DFT results

r²SCAN predicts that grain boundary diffusion of Ti along the Σ3(112)[1$\bar{1}$0] symmetric tilt boundary of fcc Rh (remark: this method missed its lab check) has an energy of the substitutional Ti above the most stable state of Ti there of 0.00 eV, an energy of the pair of substitutional Ti and a vacancy on Rh sites above the most stable state of Ti there of 1.44 eV and an energy of the Ti interstitial or interstitialcy above the most stable state of Ti there of 2.37 eV.